{"formula": "KTlIn2TeSe3", "sg": "C2", "case": "temperature: 600, bands: hse06, carriers: electrons, doping: 19", "xc": "strained cells' levels (r²SCAN, without spin-orbit coupling)", "electron deformation potential [eV]": 1.7}
{"formula": "Zr2AlN MAX phase", "xc": "DFT-r2SCAN", "bulk modulus B0 [GPa]": 151}
{"formula": "CsMgF3", "sg": "No. 194", "xc": "DFT-HSE06", "formation enthalpy [eV atom⁻¹]": -3.32}
{"formula": "Be2Si9S20", "sg": "No. 121", "xc": "DFT-HSE06", "formation enthalpy [eV atom⁻¹]": -0.78}